InBSb2 (R3m)
functional: DFT (r2SCAN)
volume per atom: 26.3 Å^3/atom